DFT results

We ran PET-OMAD-S (machine-learned potential) on orthorhombic Sc2InN3(001) (Pmmn) (thickness t = 9.6 Å) and found that its specific surface energy is 1.91 J m⁻². We ran LDA on tetragonal In2AlNAs2(100) (I-4m2) (thickness t = 7.9 Å) and found that its work function is 4.91 eV.